crystal; space group; case; theory; remark; result
cubic scandium oxide; Ia-3; V_O-mediated F_O diffusion, path: the lowest for long-range travel, charge +1; HSE06; "a rival form or path lies close; not checked against measurements"; "migration volume (positive if pressure raises the barrier) 2.5 Å³; slope of the migration barrier with tensile biaxial strain in the (001) plane (minimum over orientations) -108 meV/%; slope of the migration barrier with tensile biaxial strain in the (001) plane (maximum over orientations) 67 meV/%; slope of the migration barrier with tensile strain under uniaxial stress along [110] (minimum over orientations) -55 meV/%; slope of the migration barrier with tensile strain under uniaxial stress along [110] (maximum over orientations) 41 meV/%"
CHCNH₂* → CHCNH* + H* on Al/Cu-terminated η2-CuAl(001) (axes b < c < a); -; -; harmonic transition-state theory on r2SCAN+rVV10//rev-vdW-DF2; the same calculation in rev-vdW-DF2 missed its lab check on barriers; "log10 of the forward rate constant in s⁻¹ (200 °C) -0.1; log10 of the forward rate constant in s⁻¹ (300 °C) 2.2; log10 of the forward rate constant in s⁻¹ (400 °C) 3.8; log10 of the backward rate constant in s⁻¹ (300 °C, per site at unit coverages) 0.8; log10 of the reaction probability per collision from the gas (300 °C) 0.0"